Calculated properties

| crystal | symmetry | functional | high-frequency dielectric constant ε_∞ (r2SCAN) |
|---|---|---|---|
| Mg2Ti3O8 | P6_3mc | r2SCAN meta-GGA | 4.59 |
| Na2Sr2Si5O13 | P-1 | r2SCAN meta-GGA | 2.50 |